First-principles data

Task: estimate the ωB97M-V/C-PCM//B3LYP-D4 result for the aqueous cleavage of the Ti-O bond of Ti(OH)3-OTi(OH)3 (a cluster model of TiO2) by water (no further explicit waters, etchant at 1 mol/L, hydrolysis) (remark: this method missed its lab check; includes the metal's uptake of water; the metal may hold too few waters; forms with a further bridge, which can be much lower, were left out).
Answer: Gibbs energy of the reactant complex relative to the separated reactants (25 °C) -0.5 kJ/mol, Gibbs energy of the transition state relative to the separated reactants (Ti-O breaks, 25 °C) 44.3 kJ/mol and Gibbs energy of the product complex relative to the separated reactants (25 °C) 40.5 kJ/mol

Q: What does DD-PBE0 on HSE06 geometries give for the complex formed by a Sc substitutional on Zr and a missing O atom (ScZr–VO) in baddeleyite (ZrO2) (charge +2, spin 1/2, on the O site with 3 Zr at a mean 2.09 Å, about C1 symmetry, nucleus: Zr with 7 O at 2.03 to 2.27 Å, 2.22 Å from the atom with the most spin)?
A: The net spin on the atom (in its Voronoi cell) is -0.009 electrons.